With DFT (r2SCAN), we obtain for a Zn atom (bonded to 4 O; 3.31 Å from the defect) at an O vacancy (charge 0; the missing O was bonded to 3 In and 1 Zn; nearest metals Zn at 1.6 Å, In at 2.0 Å, In at 2.0 Å, In at 2.9 Å and In at 3.1 Å) in In-Zn-O in the amorphous phase (In:Zn at. ratio 1:1) (remark: such values missed their lab check; a learned potential made the glass; the sign means little, as η is near 1) a ⁶⁷Zn quadrupole coupling constant (C_Q) of -16.3 MHz and a quadrupolar asymmetry parameter ηQ of 0.91.

Calculations on a Zn atom (bonded to 5 O; 3.67 Å from the defect) at interstitial H (charge +1; as a hydroxyl; nearest metals Ga at 2.3 Å, Zn at 2.4 Å, Zn at 2.5 Å, Zn at 2.5 Å and Ga at 2.9 Å) in amorphous InGaZnO4 of low density (5.53 g/cm³) with LAK on r2SCAN geometries (remark: such values missed their lab check; a learned potential made the glass) yield a ⁶⁷Zn quadrupole coupling constant (C_Q) of -27.5 MHz.

Calculations on a Zn atom (bonded to 5 O; to 6 O without the defect; 2.72 Å from the defect) at an O vacancy with one H 2.6 Å away (charge -1; as H on metal; the missing O was bonded to 2 In and 2 Zn; the metals nearest to the vacant site are In at 1.6 Å, In at 1.9 Å, Zn at 2.6 Å, Zn at 2.7 Å and Zn at 2.9 Å) in amorphous In-Ga-Zn-O (In:Ga:Zn = 5:1:6) with LAK on r2SCAN geometries (remark: such values missed their lab check; a learned potential made the glass; it may ionize in a larger cell; metals trap two of the electrons, and in HSE06 such forms are almost never as stable as charge +1) yield a ⁶⁷Zn quadrupole coupling constant (C_Q) of -23.9 MHz.

With HSE06 on r2SCAN geometries, we obtain for a Zn atom (bonded to 4 O; 3.10 Å from the defect) at interstitial H (charge +1; as a hydroxyl; nearest metals Zn at 2.4 Å, Ga at 2.5 Å, Ga at 2.5 Å, In at 2.7 Å and In at 2.8 Å) in amorphous In-Ga-Zn-O (In:Ga:Zn = 1:4:1) (remark: such values missed their lab check; a learned potential made the glass) a ⁶⁷Zn quadrupole coupling constant (C_Q) of 22.9 MHz.

Calculations on a Zn atom (bonded to 4 O at 1.93 to 2.07 Å) in In-Zn-O in the amorphous phase (In:Zn at. ratio 1:5) (pristine, quenched model 6) with r2SCAN with semicore states (remark: such values missed their lab check; a learned potential made the glass; the sign means little, as η is near 1) yield a ⁶⁷Zn quadrupole coupling constant (C_Q) of -22.4 MHz.

Calculations on a Zn atom (with a share of the trapped electrons; neighbours O at 1.96, 2.01 and 2.04 Å; nearest metal Ga at 2.54 Å; 2.29 Å from the defect) at interstitial H (charge -1; as a hydroxyl; nearest metals Zn at 2.3 Å, Ga at 2.3 Å, Ga at 2.4 Å, Ga at 2.7 Å and Ga at 3.0 Å) in Ga-Zn-O in the amorphous phase (Ga:Zn at. ratio 5:1) with DFT (r2SCAN) (remark: such values missed their lab check; a learned potential made the glass; metals trap two of the electrons; includes a lasting rearrangement of the glass; the sign means little, as η is near 1) yield a ⁶⁷Zn quadrupole coupling constant (C_Q) of 16.6 MHz and a quadrupolar asymmetry parameter ηQ of 1.

With DFT (r2SCAN), we obtain for a Zn atom (bonded to 4 O; 3.55 Å from the defect) at an O vacancy (charge +2; the missing O was bonded to 1 Ga and 2 Zn; nearest metals Ga at 1.8 Å, Zn at 2.1 Å, Zn at 2.5 Å, Zn at 3.2 Å and Zn at 3.6 Å) in Ga-Zn-O in the amorphous phase (Ga:Zn at. ratio 1:5) (remark: such values missed their lab check; a learned potential made the glass) a ⁶⁷Zn quadrupole coupling constant (C_Q) of 18.8 MHz and a quadrupolar asymmetry parameter ηQ of 0.15.

Calculations on a Zn atom (with a share of the trapped electrons; neighbours O at 1.94, 1.99 and 2.08 Å; nearest metal Zn at 2.43 Å; 4.3 Å from the defect) at an O vacancy holding one H (charge -1; as H on metal; the missing O was bonded to 2 Ga and 2 Zn; nearest metals Ga at 1.8 Å, Zn at 2.2 Å, Ga at 2.4 Å, Zn at 3.3 Å and Ga at 3.6 Å) in amorphous In-Ga-Zn-O (In:Ga:Zn = 1:3:2) with HSE06 on r2SCAN geometries (remark: such values missed their lab check; a learned potential made the glass; metals trap two of the electrons, and in HSE06 such forms are almost never as stable as charge +1; the sign means little, as η is near 1) yield a ⁶⁷Zn quadrupole coupling constant (C_Q) of -14.9 MHz and a quadrupolar asymmetry parameter ηQ of 0.91.

With DFT (r2SCAN), we obtain for a Zn atom (bonded to 5 O; 3.61 Å from the defect) at an O vacancy (charge 0; the missing O was bonded to 1 Ga and 2 Zn; nearest metals Ga at 1.5 Å, Zn at 1.5 Å, Zn at 2.1 Å, Ga at 3.2 Å and Zn at 3.4 Å) in Ga-Zn-O in the amorphous phase (Ga:Zn at. ratio 1:2) (remark: such values missed their lab check; a learned potential made the glass) a ⁶⁷Zn quadrupole coupling constant (C_Q) of 12.7 MHz and a quadrupolar asymmetry parameter ηQ of 0.15.

With HSE06 on r2SCAN geometries, we obtain for a Zn atom (bonded to 4 O; 2.87 Å from the defect) (the higher in coupling of 2 such) at an O vacancy (charge +2; the missing O was bonded to 2 In and 2 Zn; nearest metals In at 2.4 Å, In at 2.5 Å, Zn at 2.5 Å, Zn at 2.9 Å and Zn at 2.9 Å) in amorphous In-Zn oxide (In:Zn = 1:3) (remark: such values missed their lab check; a learned potential made the glass) a ⁶⁷Zn quadrupole coupling constant (C_Q) of 25.5 MHz.

With LAK on r2SCAN geometries, we obtain for a Zn atom (bonded to 4 O at 1.95 to 2.03 Å) in amorphous Ga-Zn oxide (Ga:Zn = 2:1) (defect-free, quenched sample 5) (remark: such values missed their lab check; a learned potential made the glass) a ⁶⁷Zn quadrupole coupling constant (C_Q) of 28.0 MHz.

Calculations on a Zn atom (bonded to 4 O; 3.29 Å from the defect) at two interstitial H from a split H2 (charge 0; as one H on metal and a hydroxyl; the metals nearest to either H are Zn at 1.6 Å, In at 2.7 Å, In at 2.8 Å, Zn at 2.8 Å and In at 3.1 Å) in amorphous In-Ga-Zn-O (In:Ga:Zn = 2:1:2) with DFT (r2SCAN) (remark: such values missed their lab check; a learned potential made the glass) yield a ⁶⁷Zn quadrupole coupling constant (C_Q) of -18.9 MHz and a quadrupolar asymmetry parameter ηQ of 0.47.